DFT results

Nb on Zr's site next to a vacancy of O in monoclinic ZrO2 (P21/c) (charge 0, spin 1/2, on the O site with 4 Zr at a mean 2.21 Å, about C1 symmetry, nucleus: Zr with 7 O at 2.05 to 2.27 Å, 3.57 Å from the atom with the most spin) was studied in r2SCAN on HSE06 geometries (remark: hardly checked against measurements for such a metal; the isotropic part is numerically unsure by about 3 MHz; the isotropic part lacks core polarization; in a test radical the isotropic part was over 25% off the all-electron value), where its isotropic ⁹¹Zr hyperfine coupling a equals -4.29 MHz.